Calculations on Sr2CaPd (Pnma) with r²SCAN yield a bulk modulus of 23 GPa.
With r²SCAN+rVV10, we obtain for SrO2 (Pnma) a formation energy of -2.14 eV/atom. Experiment gives SrO2 (I4/mmm) a formation enthalpy of -2.181 eV/atom (298 K).
With r²SCAN, we obtain for CdNpO4 (Cmmm) a bulk modulus of 133 GPa.
With r²SCAN+rVV10, we obtain for Y3Cu2 (P4/mbm) a shear modulus of 26 GPa and a Young's modulus of 70 GPa.